DFT results

| compound | case | experimental value | functional | remark | result |
|---|---|---|---|---|---|
| rock-salt Al0.75Sc0.25N co-doped with 4.17 at.% Ca and 4.17 at.% Hf (cation basis) | cell and ions relaxed to zero stress, single Al32Sc12Hf2Ca2N48 SQS cell | - | LDA | not checked against measurements | lattice constant a 4.196 Å |
| halite-type AlN with antimony replacing 4.17% of the host cations | cell and ions relaxed to zero stress, single Al46Sb2N48 SQS cell | - | PBEsol | not checked against measurements | lattice constant a 4.102 Å |
| D1a Ni4W | - | a = 5.73, c = 3.55 Å (body-centred tetragonal) | PBEsol | - | lattice constant a 5.6656 Å; lattice constant c 3.5124 Å |
| GaN with dual cation substitution by Li (16.7%) and Nb (16.7%) in the layered-hexagonal (h-BN-type) phase, layers held planar | cell and ions relaxed to zero stress, single Ga32Li8Nb8N48 SQS cell | - | PBEsol | not checked against measurements | lattice constant a 3.380 Å; lattice constant c 4.590 Å |
| rutile TiO2 with 1 Bi for Ti and 1 Ta for Ti in 16 formula units | lowest arrangement found, stress-free, space group P1, the ideal rutile cell's axes a ≤ b | - | r²SCAN+rVV10 | not checked against measurements; the rutile cell can't hold a distortion that may lower it | lattice constant a 4.635 Å; lattice constant b 4.635 Å; lattice constant c 3.004 Å; volume per formula unit 32.27 Å³; largest deviation of a cell angle from 90° 0.5 degrees |
| zinc blende ZnO with Na on 8.33% of the cation sites and Y on 8.33% of the cation sites | stress-free, one quasi-random Zn40Na4Y4O48 cell | - | r²SCAN | not checked against measurements | lattice constant a 4.635 Å |
| rutile TiO2 with 1 B for Ti and 1 F for O in 16 formula units | lowest arrangement found, stress-free, space group P1, the ideal rutile cell's axes a ≤ b | - | PBEsol | not checked against measurements; the rutile cell can't hold a distortion that may lower it | lattice constant a 4.587 Å; lattice constant b 4.629 Å; lattice constant c 2.926 Å; volume per formula unit 31.07 Å³; largest deviation of a cell angle from 90° 0.3 degrees |